[SevenNet-0 (machine-learned potential)] Fe4Pt3Ag2 in C2/m: lowest optical phonon at the zone centre (negative if imaginary) = 40.41 cm⁻¹
[HSE06] VFeGa in I4mm: lowest optical phonon at the zone centre (negative if imaginary) = 159.1 cm⁻¹
[Stillinger-Weber (force field)] Cd4ZnSeTe4 in Cm: lowest optical phonon at the zone centre (negative if imaginary) = 57.17 cm⁻¹
[PBEsol] Nb7Ir in R-3m: lowest optical phonon at the zone centre (negative if imaginary) = 108.5 cm⁻¹
[SevenNet-l3i5 (machine-learned potential)] MnPt15 in Pm-3m: lowest optical phonon at the zone centre (negative if imaginary) = -32.91 cm⁻¹
[r2SCAN] MnNiSn in P63/mmc: lowest optical phonon at the zone centre (negative if imaginary) = 82.89 cm⁻¹
[SevenNet-0 (machine-learned potential)] InTlCl6 in R-3: lowest optical phonon at the zone centre (negative if imaginary) = 56.84 cm⁻¹
[PBEsol] NbCu2Al in Fm-3m: lowest optical phonon at the zone centre (negative if imaginary) = 144.5 cm⁻¹
[PET-OMat-S+D3(BJ) (machine-learned potential)] C6H14O5 in C2, under 6 GPa: lowest optical phonon at the zone centre (negative if imaginary) = 136.2 cm⁻¹
[rVV10] C6H7NO3 in P21/m: lowest optical phonon at the zone centre (negative if imaginary) = 45.42 cm⁻¹
[SevenNet-0+D3(BJ) (machine-learned potential)] Cd4ZnHgSe6 in P1: lowest optical phonon at the zone centre (negative if imaginary) = 27.05 cm⁻¹
[PET-OMat-S (machine-learned potential)] TiRhPtCu in Pmmm: lowest optical phonon at the zone centre (negative if imaginary) = 122.3 cm⁻¹
[HSE06] EuNi2In2 in C2/m: lowest optical phonon at the zone centre (negative if imaginary) = 73.35 cm⁻¹
[LDA] Hf2SnV2Se10 in P-3m1: lowest optical phonon at the zone centre (negative if imaginary) = 14.51 cm⁻¹
[HSE06] LuGaSn2 in P4/nmm: lowest optical phonon at the zone centre (negative if imaginary) = 26.95 cm⁻¹
[SevenNet-l3i5 (machine-learned potential)] Fe4Ni2GaSn in P-4m2 (remark: doubtful: it relaxed to a cell whose proportions differ from the given one's by over 8%): lowest optical phonon at the zone centre (negative if imaginary) = 90.71 cm⁻¹
[PBEsol] La2RhNiB2N2 in P-4m2: lowest optical phonon at the zone centre (negative if imaginary) = 113.5 cm⁻¹
[PBEsol] Fe5Ga in P4/mmm: lowest optical phonon at the zone centre (negative if imaginary) = 137.5 cm⁻¹
[SevenNet-l3i5 (machine-learned potential)] KGaSnS4 in I-4: lowest optical phonon at the zone centre (negative if imaginary) = 65.84 cm⁻¹
[MACE-MPA-0 (machine-learned potential)] Ti6Co5Cu in Immm: lowest optical phonon at the zone centre (negative if imaginary) = 36.04 cm⁻¹
[MACE-MPA-0+D3(BJ) (machine-learned potential)] PbH3Br in Cmc21 (remark: doubtful: it relaxed to a cell whose proportions differ from the given one's by over 8%): lowest optical phonon at the zone centre (negative if imaginary) = 23.00 cm⁻¹
[SevenNet-l3i5 (machine-learned potential)] CaYZn2Ga2 in P-3m1: lowest optical phonon at the zone centre (negative if imaginary) = 59.04 cm⁻¹
[PET-OMat-S (machine-learned potential)] LuPd5Al4 in P4/mmm: lowest optical phonon at the zone centre (negative if imaginary) = 50.03 cm⁻¹
[MACE-MPA-0 (machine-learned potential)] NbMo3 in Immm: lowest optical phonon at the zone centre (negative if imaginary) = 166.5 cm⁻¹